DFT results

crystal	space group	system	functional	remark	result	experiment
Ni2O4Si	#62	at a temperature of 600 K	r2SCAN+U	-	κL 6.0 W/(m K); isotopically pure lattice thermal conductivity 6.1 W/(m K); lattice thermal conductivity including grain-boundary scattering (100 nm grains) 4.4 W/(m K); phonon thermal diffusivity 1.6 mm²/s; volumetric heat capacity at constant volume 3.65 MJ/(m³ K); heat-capacity-weighted anharmonic linewidth (% of frequency) 2.8	-
zinc aluminum sulfide ZnAl2S4	#82	at a temperature of 300 K	DFT (r2SCAN)	-	κL 14 W/(m K); isotopically pure lattice thermal conductivity 15 W/(m K); lattice thermal conductivity including grain-boundary scattering (100 nm grains) 5.7 W/(m K); phonon thermal diffusivity 8.3 mm²/s; volumetric heat capacity at constant volume 1.69 MJ/(m³ K); heat-capacity-weighted anharmonic linewidth (% of frequency) 0.78	-
manganese niobium oxide Mn3Nb6O11	#164	at a temperature of 600 K	r2SCAN+U	-	a-axis lattice thermal conductivity 5.9 W/(m K); κL along b 5.9 W/(m K); κL along c 5.0 W/(m K)	-
KLaP2S6	P21/c	at 300 K	DFT (r2SCAN)	-	κL 1.1 W/(m K); isotopically pure lattice thermal conductivity 1.1 W/(m K); lattice thermal conductivity including grain-boundary scattering (100 nm grains) 0.86 W/(m K); phonon thermal diffusivity 0.77 mm²/s; volumetric heat capacity at constant volume 1.44 MJ/(m³ K); heat-capacity-weighted anharmonic linewidth (% of frequency) 2.5	-
magnesium zinc oxide MgZnO2	#166	at a temperature of 300 K	DFT (r2SCAN)	-	κL 11 W/(m K); isotopically pure lattice thermal conductivity 12 W/(m K); lattice thermal conductivity including grain-boundary scattering (100 nm grains) 8.1 W/(m K); phonon thermal diffusivity 3.3 mm²/s; volumetric heat capacity at constant volume 3.47 MJ/(m³ K); heat-capacity-weighted anharmonic linewidth (% of frequency) 2.8	-
As2CuLa2O2Zn	#115	at a temperature of 600 K	DFT (r2SCAN)	metallic, and in good metals electrons carry most of the heat; the lattice part leaves out scattering by electrons, so may be too high	a-axis lattice thermal conductivity 3.1 W/(m K); κL along b 3.1 W/(m K); κL along c 0.85 W/(m K)	-
zinc oxide ZnO	#156	at a temperature of 300 K	DFT (r2SCAN)	-	a-axis lattice thermal conductivity 37 W/(m K); κL along b 37 W/(m K); κL along c 33 W/(m K)	ZnO (P63mc): thermal conductivity = 54 W/(m K) (single crystal, along c, 300 K); ZnO (wurtzite, P63mc): thermal conductivity = 60 W/(m K) (in the basal plane)
B6Ga4O15	#146	at a temperature of 600 K	DFT (r2SCAN)	-	a-axis lattice thermal conductivity 2.6 W/(m K); κL along b 2.6 W/(m K); κL along c 5.7 W/(m K)	-
CaLa2Te4	I-42d	at 600 K	r2SCAN+rVV10	-	a-axis lattice thermal conductivity 0.57 W/(m K); κL along b 0.57 W/(m K); κL along c 0.59 W/(m K)	-
Al3CuP2Se2	#115	at a temperature of 600 K	DFT (r2SCAN)	-	κL 4.1 W/(m K); isotopically pure lattice thermal conductivity 4.1 W/(m K); lattice thermal conductivity including grain-boundary scattering (100 nm grains) 2.7 W/(m K); phonon thermal diffusivity 2.1 mm²/s; volumetric heat capacity at constant volume 1.90 MJ/(m³ K); heat-capacity-weighted anharmonic linewidth (% of frequency) 2.5	-
AsIn4Sb3	#215	at a temperature of 300 K	r2SCAN+rVV10	-	κL 11 W/(m K); isotopically pure lattice thermal conductivity 11 W/(m K); lattice thermal conductivity including grain-boundary scattering (100 nm grains) 4.4 W/(m K); phonon thermal diffusivity 9.3 mm²/s; volumetric heat capacity at constant volume 1.21 MJ/(m³ K); heat-capacity-weighted anharmonic linewidth (% of frequency) 1.2	-
F2NaNbO2	#14	at a temperature of 300 K	DFT (r2SCAN)	-	a-axis lattice thermal conductivity 1.3 W/(m K); κL along b 2.4 W/(m K); κL along c 2.9 W/(m K)	-
Ni2MnTi3(PO4)6	R3	at 600 K	r2SCAN+U	-	κL 1.7 W/(m K); isotopically pure lattice thermal conductivity 1.7 W/(m K); lattice thermal conductivity including grain-boundary scattering (100 nm grains) 1.6 W/(m K); phonon thermal diffusivity 0.56 mm²/s; volumetric heat capacity at constant volume 2.97 MJ/(m³ K); heat-capacity-weighted anharmonic linewidth (% of frequency) 6.2	-
Y2Be2FeSi2O10	P21/c	at 300 K	r2SCAN+U	-	a-axis lattice thermal conductivity 6.7 W/(m K); κL along b 5.7 W/(m K); κL along c 6.1 W/(m K)	-
CdAl2SeS3	P1	at 300 K	DFT (r2SCAN)	-	κL 6.4 W/(m K); isotopically pure lattice thermal conductivity 6.5 W/(m K); lattice thermal conductivity including grain-boundary scattering (100 nm grains) 2.8 W/(m K); phonon thermal diffusivity 4.1 mm²/s; volumetric heat capacity at constant volume 1.54 MJ/(m³ K); heat-capacity-weighted anharmonic linewidth (% of frequency) 1.3	-
MoSe2Te6W3	#187	at a temperature of 600 K	r2SCAN+rVV10	-	κL 10 W/(m K); isotopically pure lattice thermal conductivity 11 W/(m K); lattice thermal conductivity including grain-boundary scattering (100 nm grains) 6.2 W/(m K); phonon thermal diffusivity 6.2 mm²/s; volumetric heat capacity at constant volume 1.68 MJ/(m³ K); heat-capacity-weighted anharmonic linewidth (% of frequency) 0.71	-